- Bi2GeS4 (R-3m): vdW-DF3-opt2 formation energy from the elements -0.37 eV atom⁻¹
- Ag2HgGeTe2S2 (#1): DFT-r2SCAN formation energy from the elements -0.19 eV atom⁻¹
- Hf2Co3Ni4 (#5): DFT-r2SCAN formation energy from the elements -0.29 eV atom⁻¹
- Y3GaC (#221): r2SCAN+rVV10 formation energy from the elements -0.61 eV atom⁻¹
- Sr8Y3Cu8CrNb4O32 (#8): r2SCAN+U formation energy from the elements -2.60 eV atom⁻¹
- Ca8La8Mn7Fe8ScO48 (P1): r2SCAN+U formation energy from the elements -2.75 eV atom⁻¹
- Bi3TeSe3 (#11): r2SCAN+rVV10 formation energy from the elements -0.27 eV atom⁻¹
- ZrTaC (C2/m): DFT-r2SCAN formation energy from the elements -0.66 eV atom⁻¹
- La4AsS3 (#139): r2SCAN+rVV10 formation energy from the elements -2.32 eV atom⁻¹
- Ta5Ga2C3 (#166): DFT-PBEsol formation energy from the elements -0.62 eV atom⁻¹
- Zr2SbN2 (#194): DFT-r2SCAN formation energy from the elements -1.46 eV atom⁻¹
- Ni3Ga (#194): DFT-r2SCAN formation energy from the elements -0.26 eV atom⁻¹
- La2MoO6 (#142): r2SCAN+rVV10 formation energy from the elements -3.22 eV atom⁻¹
- Rb2FeO4 (#62): DFT-r2SCAN formation energy from the elements -1.56 eV atom⁻¹
- C4P2F12 (P21/c): r2SCAN+rVV10 formation energy from the elements -1.54 eV atom⁻¹
- KPd4Sn2 (#140): DFT-r2SCAN formation energy from the elements -0.46 eV atom⁻¹
- KLiZnP2O7 (#14): DFT-r2SCAN formation energy from the elements -2.40 eV atom⁻¹
- ScNb3C4 (#65): DFT-r2SCAN formation energy from the elements -0.73 eV atom⁻¹
- Ti3CO3 (#11): DFT-r2SCAN formation energy from the elements -2.55 eV atom⁻¹
- güggenite (Cu2MgO3): r2SCAN+U formation energy from the elements -1.54 eV atom⁻¹
- Sc6Te2Se (#12): r2SCAN+rVV10 formation energy from the elements -1.02 eV atom⁻¹
- In5P3Te3 (#17): r2SCAN+rVV10 formation energy from the elements -0.36 eV atom⁻¹
- Cu2ZnSiSeS3 (Cm): DFT-HSE06 formation energy from the elements -0.66 eV atom⁻¹
- Ba2BN2Br (#166): r2SCAN+rVV10 formation energy from the elements -1.61 eV atom⁻¹